{"formula": "Zr3GeO8", "sg": "I-42m", "xc": "PBE0", "ε∞": 4.47, "lowest optical phonon frequency ω_opt(Γ) [cm-1]": 130, "highest Γ-point phonon frequency including LO–TO splitting [cm-1]": 813}
{"formula": "ZnWN2", "sg": "P63mc", "xc": "r²SCANh", "ε∞": 11.20, "lowest optical phonon frequency ω_opt(Γ) [cm-1]": 49, "highest Γ-point phonon frequency including LO–TO splitting [cm-1]": 896}
{"formula": "Ca5Te4Se", "sg": "I-4m2", "xc": "HSEsol", "ε∞": 4.73, "lowest optical phonon frequency ω_opt(Γ) [cm-1]": 23, "highest Γ-point phonon frequency including LO–TO splitting [cm-1]": 264}
{"formula": "CoCrO₄", "sg": "Cmcm", "xc": "HSE06, on the structure from r²SCAN+U", "ε∞": 4.60}
{"formula": "SrZn₂O₃", "sg": "Cmc2₁", "xc": "r2SCAN", "ε∞": 3.77, "lowest optical phonon frequency ω_opt(Γ) [cm-1]": 81, "highest Γ-point phonon frequency including LO–TO splitting [cm-1]": 572}
{"formula": "AlGeTe₃", "sg": "P3̄1m", "xc": "r2SCAN", "ε∞": 10.32}
{"formula": "ErInO₃", "sg": "P6₃cm", "xc": "r²SCANh", "ε∞": 3.87, "lowest optical phonon frequency ω_opt(Γ) [cm-1]": 64, "highest Γ-point phonon frequency including LO–TO splitting [cm-1]": 663}
{"formula": "CaTiF₅", "sg": "C2/c", "xc": "HSE06, on the structure from r²SCAN+U", "ε∞": 2.09}
{"formula": "Cu₂BeSiTe₄", "sg": "I4̄", "xc": "r2SCAN", "ε∞": 10.47}
{"formula": "Mo₂O₃", "sg": "R3̄c", "xc": "HSE06, on the structure from r²SCAN+U", "ε∞": 6.88}
{"formula": "K₂VTe₃O₁₂", "sg": "R3̄m", "xc": "HSE06, on the structure from r²SCAN", "ε∞": 3.71}
{"formula": "kambaldaite (NaNi₄(CO₃)₃(OH)₃·3H₂O)", "xc": "HSE06, on the structure from r²SCAN+U", "ε∞": 2.77}
{"formula": "Sc₂V₃O₈", "sg": "C2/m", "xc": "HSE06, on the structure from r²SCAN", "ε∞": 7.14}
{"formula": "Ag₂MgGeSe₄", "sg": "I4̄", "xc": "r²SCANh", "ε∞": 6.38, "lowest optical phonon frequency ω_opt(Γ) [cm-1]": 24, "highest Γ-point phonon frequency including LO–TO splitting [cm-1]": 305}
{"formula": "MgGeO₃ ilmenite", "xc": "r2SCAN", "ε∞": 3.38, "lowest optical phonon frequency ω_opt(Γ) [cm-1]": 204, "highest Γ-point phonon frequency including LO–TO splitting [cm-1]": 758, "lowest IR-active phonon frequency [cm-1]": 310, "static birefringence Δn(0)": 0}
{"formula": "Al₂GeTe", "sg": "I4̄2d", "xc": "HSEsol", "ε∞": 9.88, "lowest optical phonon frequency ω_opt(Γ) [cm-1]": 74, "highest Γ-point phonon frequency including LO–TO splitting [cm-1]": 410}
{"formula": "Ca₂TiWO₆", "sg": "P2₁/c", "xc": "HSE06, on the structure from r²SCAN+U+rVV10", "ε∞": 7.96}
{"formula": "YSc₃O₆", "sg": "P2₁/m", "xc": "r²SCANh", "ε∞": 4.28, "lowest optical phonon frequency ω_opt(Γ) [cm-1]": 95, "highest Γ-point phonon frequency including LO–TO splitting [cm-1]": 730}
{"formula": "weberite-type Dy₃TaO₇", "sg": "C222₁", "xc": "r²SCAN0", "ε∞": 3.84, "lowest optical phonon frequency ω_opt(Γ) [cm-1]": 75, "highest Γ-point phonon frequency including LO–TO splitting [cm-1]": 924}
{"formula": "NaBC4N4", "sg": "Fd-3m", "xc": "r2SCAN", "ε∞": 1.89, "lowest optical phonon frequency ω_opt(Γ) [cm-1]": -1, "highest Γ-point phonon frequency including LO–TO splitting [cm-1]": 2324}
{"formula": "Ba₆Mo₃O₁₄", "sg": "P3", "xc": "HSE06, on the structure from r²SCAN+U", "ε∞": 3.53}
{"formula": "half-Heusler ZrPtSn", "xc": "HSEsol", "ε∞": 14.48, "lowest optical phonon frequency ω_opt(Γ) [cm-1]": 174, "highest Γ-point phonon frequency including LO–TO splitting [cm-1]": 217}
{"formula": "SrIn₂O₄", "sg": "Pnma", "xc": "r2SCAN", "ε∞": 4.18, "lowest optical phonon frequency [cm-1]": 71, "highest Γ-point phonon frequency including LO–TO splitting [cm-1]": 607, "polar coupling factor 1/ε(∞) − 1/ε(0)": 0.164}
{"formula": "ordered Sc₀.₂₅Ga₀.₇₅N", "sg": "Cm", "xc": "r2SCAN", "ε∞": 5.77, "lowest optical phonon frequency ω_opt(Γ) [cm-1]": 140, "highest Γ-point phonon frequency including LO–TO splitting [cm-1]": 739, "mean wavenumber of the polar vibrational modes [cm-1]": 518}